Ga₄InPd₃Ca₂ (space group No. 115) by r2SCAN meta-GGA -> resistivity times mean free path along worst axis 29.3 ×10⁻¹⁶ Ω m²
ZnPd₂Sc₂ (space group No. 71) by r2SCAN meta-GGA -> resistivity times mean free path along worst axis 26.0 ×10⁻¹⁶ Ω m²
ZnAgRh₂Ba₄ (space group No. 187) by r2SCAN+rVV10 -> resistivity times mean free path along worst axis 35.7 ×10⁻¹⁶ Ω m²
Rh₂Mg₃Ba (space group No. 191) by r2SCAN meta-GGA -> resistivity times mean free path along worst axis 36.5 ×10⁻¹⁶ Ω m²
C14 Mg₂Sr by r2SCAN meta-GGA -> resistivity times mean free path along worst axis 22.0 ×10⁻¹⁶ Ω m²
SnNi₁₂Ti₃ (space group No. 123) by r2SCAN meta-GGA -> resistivity times mean free path along worst axis 116 ×10⁻¹⁶ Ω m²
Nb₄SrO₈ (space group No. 8) by r2SCAN meta-GGA -> resistivity times mean free path along worst axis 115 ×10⁻¹⁶ Ω m²
In₄Ni₂Y₃ (space group No. 174) by r2SCAN meta-GGA -> resistivity times mean free path along worst axis 79.6 ×10⁻¹⁶ Ω m²
VCoB (space group Pmma) by r2SCAN meta-GGA -> resistivity times mean free path along worst axis 43.8 ×10⁻¹⁶ Ω m², spin polarisation of current 11 %
GaRhTi₂ (space group No. 123) by r2SCAN meta-GGA -> resistivity times mean free path along worst axis 9.70 ×10⁻¹⁶ Ω m², spin polarisation of current -7 %
ScMgAu2Zn2 (space group P-3m1) by r2SCAN meta-GGA -> resistivity times mean free path along worst axis 11.6 ×10⁻¹⁶ Ω m²
Cu₆Sr₂Ge₂P₃ (space group No. 139) by r2SCAN meta-GGA -> resistivity times mean free path along worst axis 44.8 ×10⁻¹⁶ Ω m²